Compound, Case, Theory, Remark, E_ads of the molecule (negative = bound) [eV]
a-SiO2 with an OH site density of 4.1 sites/nm², "MoCl5 adsorbed on a full inhibitor layer of (tert-butyl)(dimethylamino)dimethylsilane (bound by SiMe2(tBu)(NMe2) + H* → SiC6H15* + C2H7N; 2.1 per nm²), surface cell area 1.45 nm²", optB88-vdW//r²SCAN+rVV10, not checked against measurements; one patch of a glass that a learned potential made; the slab has a lower form, -0.95